Calculated properties

crystal  theory  remark  computed energy gap [eV]
Σ51 (117)[1-10] symmetric tilt grain boundary in diamond-cubic Si  r²SCAN  from thin grains and few k-points, so it can be tenths of an eV off; may depend on the cell's size  1.06